Calculated properties

crystal  system  theory  remark  result
alpha-cristobalite SiO2 (101) surface, single silanol coverage 4.9 /nm²  reaction O-Fe(C5H5)* + H2S → O-Fe(SH)* + CpH (co-reactant's ligand exchange; following O-H* + FeCp2 → O-Fe(C5H5)* + CpH; the grafted Fe is bonded to one O and one OH of the surface), 1.63 nm² cell  transition-state theory on HSE06-D3(BJ)//r²SCAN+rVV10  r2SCAN+rVV10 missed its lab check on barriers; the products lie above the transition state  log10 of the rate of crossing the barrier in s⁻¹ (from the gas at 1 Torr, per free site, 100 °C) 2.5; log10 of the rate of crossing the barrier in s⁻¹ (from the gas at 1 Torr, per free site, 200 °C) 2.4; log10 of the rate of crossing the barrier in s⁻¹ (from the gas at 1 Torr, per free site, 300 °C) 2.4; log10 of the rate of crossing the barrier in s⁻¹ (from the gas at 1 Torr, per free site, 400 °C) 2.4; log10 of the rate constant of crossing the barrier in s⁻¹ (from the adsorbed state, 100 °C) 6.5; log10 of the rate constant of crossing the barrier in s⁻¹ (from the adsorbed state, 200 °C) 7.8
baddeleyite-type hafnia  substitutional carbon on the oxygen site neighboring substitutional scandium on the hafnium site (C_O–Sc_Hf), charge 0, spin 1/2, on the O site with 3 Hf at a mean 2.08 Å, about C1 symmetry, nucleus: C with 1 O at 1.39 Å, 2 Hf at 2.25 to 2.49 Å and 1 Sc at 2.29 Å, part of the defect and with the most spin  r²SCAN on HSE06 geometries  in a test radical the isotropic part was over 25% off the all-electron value  isotropic ¹³C hyperfine coupling a 124 MHz; axial ¹³C hyperfine coupling b (A∥ = a + 2b) 62.4 MHz